Simulation summary

| compound | space group | case | theory | remark | result |
|---|---|---|---|---|---|
| ruthenium oxide RuO2 | #136 | (100) slab, 8.9 Å slab | GGA-PBEsol | - | density of states within about 0.2 eV of the Fermi level 0.545 states/eV per atom |
| ordered MoS1.5Se0.5 | #11 | - | r²SCAN+D3(BJ) | - | lattice constant a 5.541 Å; lattice constant b 3.201 Å; lattice constant c 12.55 Å; density 5.476 g/cm³; mean distance to the nearest neighbour 2.419 Å; β of the conventional cell 90.45 ° |
| zinc blende Sn0.5Ge0.5 | - | - | GGA-PBE | - | volume 31 Å³ per atom |
| LaNi2Si | R-3m | - | GGA-PBE | doubtful: it includes the strain energy of another functional's geometry | energy of formation -0.6 eV per atom |
| STeW | - | sheet | GGA-PBE | doubtful | electron affinity 4.5 eV |
| hcp Ag | - | substitutional Zn, 1 of 36 replaced | GGA-PBEsol | doubtful | density of states within about 0.4 eV of the Fermi level 0.264 states/eV per atom |
| intermetallic TlIn | #166 | Cd substitutional on Tl, 1 of 16 replaced | GGA-PBE | doubtful | substitution energy -0.1 eV |
| AlBN2 | - | C substitutional on N (next to 2 B) in a sheet, 1 of 16 replaced | PBE+D4 | doubtful | net spin moment of the cell 1 μB |